Task: estimate the mBJ result for TaAsO5 (space group P4/nmm).
Answer: calculated minimum direct band gap 5.709 eV

Q: What does SevenNet-0 (machine-learned potential) give for CrGe2 (space group I4/mmm)?
A: The elastic constant C44 is 23.00 GPa, the ν_VRH is 0.372, the v_L (polycrystal) is 3.921 km/s, the polycrystalline transverse sound velocity is 1.772 km/s and the elastic Debye temperature θ_D is 244.1 K.

Q: What does MACE-MPA-0 (machine-learned potential) give for Y2RuNi (space group P4/mmm)?
A: The formation enthalpy is -0.38 eV atom⁻¹.

Task: estimate the r2SCAN result for Ba2Mg3Al (space group R-3m) (remark: without LO-TO splitting).
Answer: highest phonon wavenumber at q = 0 (without LO–TO splitting) 223 cm^-1

Task: estimate the r2SCAN result for ordered Cd0.6Hg0.4Te (space group R3m).
Answer: frequency of the lowest Γ-point optical mode (negative values denote imaginary frequencies) 16.67 cm^-1

Task: estimate the PBEsol result for Sn5GeSi3C3 (space group Cm) (remark: doubtful: it relaxed to a cell whose proportions differ from the given one's by over 8%).
Answer: density of states within about 0.4 eV of the Fermi energy 0.136 states/eV per atom, Voigt–Reuss–Hill shear modulus 45.51 GPa, Young's modulus (Voigt–Reuss–Hill average) 115.6 GPa, highest phonon frequency at q = 0 for the cell used in the calculation 574.6 cm^-1, formation energy referenced to the R3m phases of Ge2SiC and Sn2SiC -40.24 meV atom⁻¹ and ν_VRH 0.270

Q: What does HSE06 give for ordered ScIn0.5Al0.5 (space group P4/mmm)?
A: The volume is 20.9 Å^3/atom.

Q: What does rVV10 give for Ni4BiP3Te4 (space group P3m1)?
A: The formation enthalpy is -0.07 eV atom⁻¹.

Task: estimate the optPBE-vdW result for IrAl5 (space group Pmmm).
Answer: volume 15.4 Å^3/atom

Task: estimate the r2SCAN result for Ba2FeH6 (space group Fm-3m) (remark: without LO-TO splitting).
Answer: highest phonon wavenumber at q = 0 (without LO–TO splitting) 1569 cm^-1

Task: estimate the r2SCAN result for Y2SiMoO8 (space group I-4).
Answer: unit cell dimension a 5.032 Å, cell length c 11.00 Å, ρ 5.125 g/cc, mean NN distance 1.818 Å, minimum first-shell coordination distance d_min of Mo 1.777 Å and first-shell Mo bond distance (max.) 1.777 Å

Task: estimate the HSE06 result for W3N (space group P6_322) (at the lattice parameters of Ti3N).
Answer: density of states within about 0.2 eV of the Fermi energy 0.400 states/eV per atom

Q: What does rev-vdW-DF2 give for boron monoselenide (space group P-3m1)?
A: The volume is 16.4 Å^3/atom.

Q: What does r2SCAN give for CoNi7 (space group Fm-3m)?
A: The magnetic moment is 0.90 μB/atom.

Q: What does r2SCAN give for Ir7Cd (space group Fm-3m) (remark: doubtful)?
A: The density of states within about 0.2 eV of the Fermi energy is 0.722 states/eV per atom.

As measured, ZnS (phase not stated) at ambient pressure has an electronic permittivity of 5.2 and a refractive index of 2.26 (below the gap). As measured, ZnS (wurtzite, P63mc) at ambient pressure has a size of the birefringence of 0.02.
Task: estimate the r2SCAN result for 6H-zinc sulfide (at p = 3 GPa).
Answer: frequency of the lowest Γ-point optical mode (negative values denote imaginary frequencies) 42.20 cm^-1, ε_∞ (isotropic average) 5.431, polarization-averaged long-wavelength refractive index 2.330 and birefringence (n_e − n_o) 0.009

Q: What does r2SCAN give for RhPt (space group P4/nmm)?
A: The density of states within about 0.2 eV of the Fermi energy is 1.579 states/eV per atom, the average Fermi velocity is 3.558 10⁵ m/s, the Voigt–Reuss–Hill shear modulus is 109.1 GPa, the Young's modulus (Voigt–Reuss–Hill average) is 289.2 GPa, the elastic constant C11 is 449.7 GPa and the elastic constant C12 is 171.5 GPa.

Task: estimate the optB86b-vdW result for Ba4BiAs3O10 (space group P1) (remark: doubtful: it includes the strain energy of another functional's geometry).
Answer: formation enthalpy -2.24 eV atom⁻¹

Task: estimate the LDA (VWN) result for HfZr3C2N2 (space group Pmmm).
Answer: density of states within about 0.2 eV of the Fermi energy 0.250 states/eV per atom

Q: What does HSE06 give for Ca6ZrSe8 (space group Fm-3m)?
A: The volume is 27.4 Å^3/atom.

Q: What does HSE06 give for Fr2PI5 (space group I4mm)?
A: The formation enthalpy is -0.93 eV atom⁻¹.

Q: What does MS-B86bl give for HfPd2P2 (space group P-3m1)?
A: The formation enthalpy is -0.76 eV atom⁻¹.

Q: What does HSE06 give for AlB3P2Sb2 (space group Cmm2) (remark: doubtful)?
A: The calculated energy gap is 0.35 eV.

Task: estimate the HSE06 result for MgPt2In (space group Fm-3m).
Answer: calculated energy gap 0.00 eV